Simulation summary

Within harmonic transition-state theory on rev-vdW-DF2, HCHO* → CH2* + O* on Ir(111) (remark: this method missed its lab check on barriers) is found to have a log10 kf(200 °C) in s⁻¹ of 3.4, a log10 kf(300 °C) in s⁻¹ of 5.2, a log10 kf(400 °C) in s⁻¹ of 6.4, a base-10 logarithm of the per-site reverse rate constant in s⁻¹ at 300 °C and unit coverages of 2.9 and a log10 of the reactive uptake coefficient per gas-surface collision at T = 300 °C of -3.6.

Within harmonic transition-state theory on r²SCAN+rVV10//rev-vdW-DF2, the reaction CH3Br* → CH3* + Br* on Mo(111) (remark: the same calculation in rev-vdW-DF2 missed its lab check on barriers) is found to have a log10 kf(200 °C) in s⁻¹ of 11.8, a log10 kf(300 °C) in s⁻¹ of 11.9, a log10 kf(400 °C) in s⁻¹ of 12.0, a base-10 logarithm of the per-site reverse rate constant in s⁻¹ at 300 °C and unit coverages of -11.2 and a log10 of the reactive uptake coefficient per gas-surface collision at T = 300 °C of 0.0.

Within harmonic transition-state theory on optB88-vdW//rev-vdW-DF2, MoO(HCl)NCl* → MoONCl* + HCl* on the Mo/N-terminated β-Mo2N(001) surface (remark: the same calculation in rev-vdW-DF2 missed its lab check on barriers; a bond is so stretched that an adsorbate may be little more than its pieces) is found to have a log10 kf(200 °C) in s⁻¹ of 9.4, a log10 kf(300 °C) in s⁻¹ of 10.0 and a log10 kf(400 °C) in s⁻¹ of 10.5.

Within harmonic transition-state theory on RPBE//rev-vdW-DF2, Zn(C2H5)(ads) → Zn(ads) + C2H5(ads) on Rh(111) is found to have a log10 kf(200 °C) in s⁻¹ of 3.3, a log10 kf(300 °C) in s⁻¹ of 4.8, a log10 kf(400 °C) in s⁻¹ of 5.9 and a base-10 logarithm of the per-site reverse rate constant in s⁻¹ at 300 °C and unit coverages of 8.2.

Within harmonic transition-state theory on RPBE//rev-vdW-DF2, the reaction CH3CHC* → CH2CHC* + H* on Ru(10-15) is found to have a log10 kf(200 °C) in s⁻¹ of 12.3, a log10 kf(300 °C) in s⁻¹ of 12.4, a log10 kf(400 °C) in s⁻¹ of 12.5 and a base-10 logarithm of the per-site reverse rate constant in s⁻¹ at 300 °C and unit coverages of 7.7.

Within harmonic transition-state theory on optB88-vdW//rev-vdW-DF2, the reaction Al(CH3)ClF* → Al(CH3)Cl* + F* on Al-terminated Al3Ta(110) (remark: the same calculation in rev-vdW-DF2 missed its lab check on barriers) is found to have a log10 kf(200 °C) in s⁻¹ of 5.8, a log10 kf(300 °C) in s⁻¹ of 7.2, a log10 kf(400 °C) in s⁻¹ of 8.3, a base-10 logarithm of the per-site reverse rate constant in s⁻¹ at 300 °C and unit coverages of 13.1 and a log10 of the reactive uptake coefficient per gas-surface collision at T = 300 °C of 0.0.

the reaction C2H5* → CH3CH* + H* on Pt(111) was studied in harmonic transition-state theory on optB88-vdW//rev-vdW-DF2 (remark: the same calculation in rev-vdW-DF2 missed its lab check on barriers), where its log10 kf(200 °C) in s⁻¹ equals 4.9, its log10 kf(300 °C) in s⁻¹ equals 6.2, its log10 kf(400 °C) in s⁻¹ equals 7.2 and its base-10 logarithm of the per-site reverse rate constant in s⁻¹ at 300 °C and unit coverages equals 6.6.

the dissociation of adsorbed CH3CCHC into adsorbed CH2CCHC and H on the Ni/Si-terminated NiSi(111) surface was studied in harmonic transition-state theory on rev-vdW-DF2 (remark: this method missed its lab check on barriers), where its log10 kf(200 °C) in s⁻¹ equals -0.2, its log10 kf(300 °C) in s⁻¹ equals 1.9, its log10 kf(400 °C) in s⁻¹ equals 3.4 and its base-10 logarithm of the per-site reverse rate constant in s⁻¹ at 300 °C and unit coverages equals 3.2.

Within harmonic transition-state theory on rev-vdW-DF2, *H2O + *I → *HI + *OH on the mixed Co/Si-terminated CoSi(100) surface (remark: this method missed its lab check on barriers) is found to have a 200 °C forward rate constant per site at unit coverages, log10(k/s⁻¹) of 6.4, a 300 °C forward rate constant per site at unit coverages, log10(k/s⁻¹) of 7.5, a 400 °C forward rate constant per site at unit coverages, log10(k/s⁻¹) of 8.2 and a base-10 logarithm of the per-site reverse rate constant in s⁻¹ at 300 °C and unit coverages of 12.3.

the breakup of surface-bound CH3CH2CH2 into surface-bound CH3CHCH2 and H fragments on (021)-oriented, Si-terminated C49 TiSi2 (crystal axes chosen so that a < c < b) was studied in harmonic transition-state theory on r²SCAN+rVV10//rev-vdW-DF2 (remark: the same calculation in rev-vdW-DF2 missed its lab check on barriers), where its log10 kf(200 °C) in s⁻¹ equals -2.9, its log10 kf(300 °C) in s⁻¹ equals -0.2, its log10 kf(400 °C) in s⁻¹ equals 1.7 and its base-10 logarithm of the per-site reverse rate constant in s⁻¹ at 300 °C and unit coverages equals 1.8.

Rh(C2H4)2* → Rh(C2H4)* + C2H4* over the Si-terminated (011) facet of RhSi (MnP-type structure, b < a < c) was studied in harmonic transition-state theory on optB88-vdW//rev-vdW-DF2 (remark: the same calculation in rev-vdW-DF2 missed its lab check on barriers), where its log10 kf(200 °C) in s⁻¹ equals 4.5, its log10 kf(300 °C) in s⁻¹ equals 6.1, its log10 kf(400 °C) in s⁻¹ equals 7.3 and its base-10 logarithm of the per-site reverse rate constant in s⁻¹ at 300 °C and unit coverages equals 5.6.

the reaction Ir(C2H4)(Cp)* → Ir(C2H4)* + (Cp)* on Si-terminated IrSi(011) (axes b < a < c) was studied in harmonic transition-state theory on optB88-vdW//rev-vdW-DF2 (remark: the same calculation in rev-vdW-DF2 missed its lab check on barriers), where its log10 kf(200 °C) in s⁻¹ equals 10.5, its log10 kf(300 °C) in s⁻¹ equals 10.9, its log10 kf(400 °C) in s⁻¹ equals 11.2 and its base-10 logarithm of the per-site reverse rate constant in s⁻¹ at 300 °C and unit coverages equals 9.3.